When GdYMn2Fe2Si4 (C222) is calculated with HSE06 (remark: doubtful), the formation energy referenced to the I-4m2 phases of YMnFeSi2 and GdMnFeSi2 is 0.415 meV per atom.